Calculated properties

| formula | symmetry | system | functional | DOS within ~0.2 eV of EF [states/eV per atom] |
|---|---|---|---|---|
| La4AgAl intermetallic | P4/mmm | (110) facet, thickness t = 10.9 Å | r2SCAN | 1.191 |